DFT results

Ca-Pd-Au-Zn compound CaPdAuZn [No. 160] by DFT (PBEsol) => elastic tensor component C<sub>13</sub> 30.65 GPa, elastic tensor component C<sub>33</sub> 64.27 GPa, elastic tensor component C<sub>44</sub> 21.07 GPa, Drude plasma energy ħω_p averaged over directions 5.942 eV, ħω_p,ab 6.545 eV, c-axis unscreened plasma energy 4.498 eV
CdHgZnS3 [P3m1] by DFT (PBEsol) => elastic tensor component C<sub>13</sub> 47.80 GPa, elastic tensor component C<sub>33</sub> 115.4 GPa, elastic tensor component C<sub>44</sub> 17.47 GPa, Poisson's ratio (Hill) 0.361, longitudinal wave velocity of the polycrystalline aggregate 4.000 km/s, polycrystalline transverse sound velocity 1.865 km/s
Rb<sub>3</sub>ClBr<sub>2</sub> [No. 164] by DFT (LDA) => elastic tensor component C<sub>13</sub> 18.36 GPa, elastic tensor component C<sub>33</sub> 26.91 GPa, elastic tensor component C<sub>44</sub> 17.36 GPa, Poisson's ratio (Hill) 0.314, longitudinal wave velocity of the polycrystalline aggregate 3.073 km/s, polycrystalline transverse sound velocity 1.602 km/s
SrGeF6 [R-3m] by DFT (PBEsol) => elastic tensor component C<sub>13</sub> 38.24 GPa, elastic tensor component C<sub>33</sub> 145.7 GPa, elastic tensor component C<sub>44</sub> 26.49 GPa, Poisson's ratio (Hill) 0.342, longitudinal wave velocity of the polycrystalline aggregate 4.514 km/s, polycrystalline transverse sound velocity 2.211 km/s
Cd-Ag-Zn compound CdAgZn [No. 187] by DFT (PBEsol) => elastic tensor component C<sub>13</sub> 49.68 GPa, elastic tensor component C<sub>33</sub> 153.8 GPa, elastic tensor component C<sub>44</sub> 16.83 GPa, Poisson's ratio (Hill) 0.358, longitudinal wave velocity of the polycrystalline aggregate 3.766 km/s, polycrystalline transverse sound velocity 1.773 km/s
scandium indium oxide (ScIn<sub>3</sub>O<sub>6</sub>) [No. 187] by DFT (PBEsol) => elastic tensor component C<sub>13</sub> 96.89 GPa, elastic tensor component C<sub>33</sub> 232.0 GPa, elastic tensor component C<sub>44</sub> 59.51 GPa, Poisson's ratio (Hill) 0.347, longitudinal wave velocity of the polycrystalline aggregate 6.175 km/s, polycrystalline transverse sound velocity 2.988 km/s
Mn2Ga2Ge [P-3m1] by DFT (PBEsol) => elastic tensor component C<sub>13</sub> 44.01 GPa, elastic tensor component C<sub>33</sub> 281.4 GPa, elastic tensor component C<sub>44</sub> 56.76 GPa, highest spin magnetic moment among all atomic sites 1.919 Bohr magnetons, Poisson's ratio (Hill) 0.286, longitudinal wave velocity of the polycrystalline aggregate 5.240 km/s
Nb-Cu compound NbCu [No. 123] by DFT (PBEsol) => elastic tensor component C<sub>13</sub> 146.9 GPa, elastic tensor component C<sub>33</sub> 261.4 GPa, elastic tensor component C<sub>44</sub> 115.5 GPa, Poisson's ratio (Hill) 0.352, longitudinal wave velocity of the polycrystalline aggregate 5.418 km/s, polycrystalline transverse sound velocity 2.589 km/s